{"compound": "O at the asymmetric 35.4° grain boundary (1 -4 1)/(-11 -4 5) (Σ27) in bcc Mo", "system": "lowest arrangement found, 1.58 solute atoms per nm²", "method": "GGA-PBEsol", "remark": "not checked against measurements; the solute changed the boundary's structure", "average segregation energy per solute atom (reference: most stable site in bulk Mo, negative if bound) [eV]": -2.60}